First-principles data

[HSE] Re2Se3S in P-1: theoretical band gap = 1.9 eV
[r²SCAN] MnFe2Co3 in P-3m1: incompressibility = 206 GPa
[r²SCAN] TiTaW6Hg in P4/nmm: modulus of elasticity in shear = 98 GPa, modulus of elasticity = 253 GPa
[r²SCAN+rVV10] HgAl2SnSe2S4 in P-4: theoretical band gap = 1.2 eV
[r²SCAN] Ti7Al13 in P4/mmm (remark: the magnetic order is undecided): net spin moment = 0.1 μB per atom
[r²SCAN+U] NiRh2O4 in Imma: net spin moment = 0.0 μB per atom
[HSE06+D3] MnGeSb2 in I-42d: average volume per atom = 29 A^3/atom
[HSE] RbAgIn2Zr2F16 in P-1: theoretical minimum vertical gap between the valence and conduction bands = 5.05 eV, theoretical Eg (with SOC) = 4.89 eV, density ρ = 5.09 g/cc, energy above the lowest-energy combination of other phases = 19 meV atom⁻¹
[r²SCAN] Ce6SiO12 in R-3: density ρ = 6.50 g/cc, energy above the lowest-energy combination of other phases = 125 meV atom⁻¹, cohesive energy (E_coh) = 6.84 eV atom⁻¹, DOS at EF = 1.27 per eV per atom
[r²SCAN] BaLaHf2N4 in P4/nmm: density ρ = 8.33 g/cc, energy above the lowest-energy combination of other phases = 70 meV atom⁻¹, cohesive energy (E_coh) = 6.34 eV atom⁻¹, DOS at EF = 0.16 per eV per atom
[r²SCAN] ScNiGa2 in Cmcm, (021)-oriented surface, non-spin-polarized: work function φ = 3.9 eV
[HSE] LiLa2RuO6 in P21/c: theoretical band gap = 2.6 eV